Q: What does HSE06 give for the (11-20) surface of Co2NiCu in P3m1 (7.4 Å film)?
A: The computed electronic band gap is 0.00 eV.

Task: estimate the WC result for rhombohedral K4PdAs2 in R-3m, No. 166.
Answer: computed electronic band gap 0.00 eV

Task: estimate the HSE06+D3(BJ) result for orthorhombic InAlTe3 in Cmc21, No. 36.
Answer: computed electronic band gap 1.22 eV

Q: What does HISS+SOC give for a slab model of the (110) surface of TiTaMoIr (around 9 Å in thickness)?
A: The computed electronic band gap is 0.00 eV.

Q: What does HSE03 give for a 2D sheet of monoclinic BiSb2GaTe6 in Cm, No. 8 (thickness of 3 layers)?
A: The computed electronic band gap is 0.67 eV.

Q: What does HSE06 give for Ag2Al2STe3 in C2?
A: The computed electronic band gap is 2.13 eV.

Q: What does HSE06 give for orthorhombic Mg2AgGaS4 in Fmm2, No. 42?
A: The computed electronic band gap is 3.30 eV.

Q: What does PBEsol give for the (001) facet of monoclinic BaTeO4 (barium tellurate) in P21/c, No. 14 (thickness t = 20.3 Å)?
A: The computed electronic band gap is 2.37 eV.

Task: estimate the HISS result for the (11-20) facet of rhombohedral NiCu2Al in R3m, No. 160 (thickness t = 5.2 Å).
Answer: computed electronic band gap 0.00 eV

Q: What does vdW-DF give for tetragonal HfAuAg in P4/mmm, No. 123?
A: The computed electronic band gap is 0.00 eV.

Q: What does HSEsol give for a slab model of the (010) surface of Mn2Rh3Ge (slab thickness of about 13 Å, indexed in the ordered cell, Mn atoms nearest the surface replaced with Re)?
A: The computed electronic band gap is 0.00 eV.

Q: What does HSE06 give for rhombohedral LiTbSe2 in R-3m, No. 166?
A: The computed electronic band gap is 2.13 eV.

Task: estimate the HSE06 result for the (010) facet of monoclinic Sr4O3F2 in C2/m, No. 12 (thickness t = 5.4 Å).
Answer: computed electronic band gap 2.46 eV

Task: estimate the HSE06 result for the (10-10) surface of Ti2Cu3Al in P63/mmc (12.8 Å film).
Answer: computed electronic band gap 0.00 eV

Q: What does HSE06+D3(BJ) give for monoclinic Sb2AsTeS in C2/m, No. 12?
A: The computed electronic band gap is 0.46 eV.

Q: What does HSE06 give for a slab model of the (10-10) surface of Pd2Ga2Al (film thickness ~11 Å, plane indexed on the ordered lattice)?
A: The computed electronic band gap is 0.00 eV.

Q: What does HSE06 give for a slab model of the (10-10) surface of Sr6RhSb2 (film thickness ~8 Å, plane indexed on the ordered lattice)?
A: The computed electronic band gap is 0.00 eV.

Task: estimate the r2SCAN result for the (100) facet of tetragonal CaFe2SiP in I4mm, No. 107 (thickness t = 7.7 Å).
Answer: computed electronic band gap 0.00 eV

Task: estimate the PBEsol result for a slab model of the (10-10) surface of Sc3RhCu2 (roughly 8 Å in thickness, a {211} face of the cubic parent, outermost copper substituted with silver).
Answer: computed electronic band gap 0.00 eV

Task: estimate the HSE06 result for a (110) film of Ta5Nb4Pt (about 9 Å thick ({110} on the underlying cubic axes), with Hf for the outermost Nb).
Answer: computed electronic band gap 0.00 eV

Q: What does HSE06 give for the (11-20) facet of rhombohedral ordered Hf0.5Ti0.5VN2 in R3m, No. 160 (thickness t = 4.5 Å)?
A: The computed electronic band gap is 0.00 eV.

Task: estimate the HSE06 result for the (100) facet of orthorhombic Sc2Pt2Ga in Immm, No. 71 (thickness t = 8.5 Å).
Answer: computed electronic band gap 0.00 eV

Task: estimate the HSE12 result for tetragonal ordered Ba1.5Ca0.5Ag2SeTeF2 in I4mm, No. 107.
Answer: computed electronic band gap 2.23 eV

Q: What does HSE06 give for the (110) facet of tetragonal Sc2Au3Ag in P4mm, No. 99 (thickness t = 9.9 Å)?
A: The computed electronic band gap is 0.00 eV.